DFT results

Task: estimate the DFT-PBEsol result for hafnium molybdenum oxide (HfMoO5) (space group C2/c) (remark: doubtful: it relaxed to a cell whose proportions differ from the given one's by over 8%).
Answer: polycrystalline transverse sound velocity 2.139 km s⁻¹ and Debye characteristic temperature from elastic data 275.1 K

Q: What does SevenNet-0 (machine-learned potential) give for copper silver bismuth oxide (Cu3AgBi2O8) (space group P-1)?
A: The polycrystalline transverse sound velocity is 2.122 km s⁻¹ and the Debye characteristic temperature from elastic data is 307.8 K.

Task: estimate the PET-MAD-S 1.6 (machine-learned potential) result for Fr2MgSeS (space group Ima2).
Answer: polycrystalline transverse sound velocity 1.059 km s⁻¹ and Debye characteristic temperature from elastic data 107.2 K

Q: What does SevenNet-l3i5 (machine-learned potential) give for Zn2AlGa3Se4S4 (space group P222)?
A: The polycrystalline transverse sound velocity is 2.424 km s⁻¹ and the Debye characteristic temperature from elastic data is 282.3 K.